Computed values

When orthorhombic intermetallic NiSn₄ [Ccce, orthorhombic] is calculated with DFT (PBEsol), the crystallographic density D_x is 7.981 g cm⁻³, the mean NN distance is 2.690 Å, the unit cell dimension a is 6.248 Å, the lattice parameter b is 11.39 Å, the c-axis lattice parameter is 6.239 Å and the avg. NN distance at the Ni site (8 neighbors) is 2.699 Å.
We ran DFT (PBE) on tetragonal lanthanum cadmium selenide La₂CdSe₄ [I4̄2d, tetragonal] and found that its formation energy per atom is -1.54 eV/atom.